Within r2SCAN with hybrid band edges, a-AlDyO3 on top of GaN (remark: a learned potential made the glass; this method failed a lab check: barrier for electrons; 4f levels left out) is found to have an electron barrier of 1.73 eV. Within r2SCAN+rVV10 with HSE06 band edges, Pr2O2S(01-11) [P-3m1] grown on Sb2Se3(100) [Pnma] (remark: 4f levels left out) is found to have a valence offset (film less substrate) of -0.977 eV and a conduction offset (film less substrate) of 1.56 eV.